DFT results

r²SCAN run on FePt5As (space group P4/mmm) finished: electrons per atom (filled shells, Fe 3d) = 6.3, band centre from the Fermi level (filled shells, Fe 3d) = -4.65 eV, electrons per atom (filled shells, Pt 5d) = 9.0, band centre from the Fermi level (filled shells, Pt 5d) = -3.74 eV, electrons per atom (filled shells, As 4s) = 1.6, band centre from the Fermi level (filled shells, As 4s) = -12.93 eV
r2SCAN+U run on KLi3Fe(C2O4)3 (space group C2/c) finished: electrons per atom (filled shells, O 2p) = 4.7, band centre from the valence band top (filled shells, O 2p) = -4.87 eV
r²SCAN run on SrZrNi2As2 (space group P63/mmc) finished: electrons per atom (filled shells, Zr 4d) = 3.0, band centre from the Fermi level (filled shells, Zr 4d) = -2.83 eV, electrons per atom (filled shells, Ni 3d) = 9.0, band centre from the Fermi level (filled shells, Ni 3d) = -1.88 eV, electrons per atom (filled shells, As 4s) = 1.6, band centre from the Fermi level (filled shells, As 4s) = -11.73 eV
r²SCAN run on K4Bi2O5 (space group P-1) finished: electrons per atom (filled shells, K 3p) = 6.0, band centre from the valence band top (filled shells, K 3p) = -12.34 eV, electrons per atom (filled shells, Bi 6s) = 1.5, band centre from the valence band top (filled shells, Bi 6s) = -8.28 eV, electrons per atom (filled shells, Bi 6p) = 1.7, band centre from the valence band top (filled shells, Bi 6p) = -2.60 eV
r²SCAN run on Gd3Pt2Si4 (space group C2/m) finished: electrons per atom (filled shells, Gd 5d) = 2.1, band centre from the Fermi level (filled shells, Gd 5d) = -2.67 eV, electrons per atom (filled shells, Gd 4f) = 7.1, band centre from the Fermi level (filled shells, Gd 4f) = -5.26 eV, electrons per atom (filled shells, Pt 5d) = 8.9, band centre from the Fermi level (filled shells, Pt 5d) = -4.01 eV
r2SCAN+rVV10 run on V2Te9 (space group C2/c) finished: electrons per atom (filled shells, V 3d) = 3.9, band centre from the valence band top (filled shells, V 3d) = -1.41 eV, electrons per atom (filled shells, Te 5s) = 1.9, band centre from the valence band top (filled shells, Te 5s) = -11.13 eV, electrons per atom (filled shells, Te 5p) = 4.1, band centre from the valence band top (filled shells, Te 5p) = -2.83 eV
r²SCAN run on Ba2Au6SnSb (space group C2/m) finished: electrons per atom (filled shells, Sn 5p) = 3.2, band centre from the Fermi level (filled shells, Sn 5p) = -3.20 eV, electrons per atom (filled shells, Sb 5s) = 1.8, band centre from the Fermi level (filled shells, Sb 5s) = -9.60 eV, electrons per atom (filled shells, Sb 5p) = 3.9, band centre from the Fermi level (filled shells, Sb 5p) = -3.41 eV
r²SCAN run on SrRh4Ge6 (space group I-42m) finished: electrons per atom (filled shells, Rh 4d) = 8.4, band centre from the Fermi level (filled shells, Rh 4d) = -3.34 eV, electrons per atom (filled shells, Ge 4s) = 1.5, band centre from the Fermi level (filled shells, Ge 4s) = -8.98 eV, electrons per atom (filled shells, Ge 4p) = 2.6, band centre from the Fermi level (filled shells, Ge 4p) = -3.57 eV
r2SCAN+rVV10 run on C19H8AuCl10Tl (space group P-1) finished: electrons per atom (filled shells, Tl 6s) = 2.0, band centre from the valence band top (filled shells, Tl 6s) = -3.94 eV, electrons per atom (filled shells, Tl 6p) = 0.7, band centre from the valence band top (filled shells, Tl 6p) = -3.03 eV, electrons per atom (filled shells, Au 5d) = 9.5, band centre from the valence band top (filled shells, Au 5d) = -2.27 eV
r2SCAN+rVV10 run on Ag2InSiTe4 (space group Fmm2) finished: electrons per atom (filled shells, Te 5s) = 1.8, band centre from the Fermi level (filled shells, Te 5s) = -11.92 eV, electrons per atom (filled shells, Te 5p) = 4.4, band centre from the Fermi level (filled shells, Te 5p) = -3.38 eV
r²SCAN run on YbAuSn (space group Imm2) finished: electrons per atom (filled shells, Yb 5d) = 1.9, band centre from the Fermi level (filled shells, Yb 5d) = -3.73 eV, electrons per atom (filled shells, Yb 4f) = 13.8, band centre from the Fermi level (filled shells, Yb 4f) = -0.24 eV, electrons per atom (filled shells, Au 5d) = 9.6, band centre from the Fermi level (filled shells, Au 5d) = -5.05 eV
r²SCAN run on NbRhAs (space group Pnma) finished: electrons per atom (filled shells, Nb 4d) = 4.3, band centre from the Fermi level (filled shells, Nb 4d) = -2.91 eV, electrons per atom (filled shells, Rh 4d) = 8.3, band centre from the Fermi level (filled shells, Rh 4d) = -3.45 eV, electrons per atom (filled shells, As 4s) = 1.4, band centre from the Fermi level (filled shells, As 4s) = -13.08 eV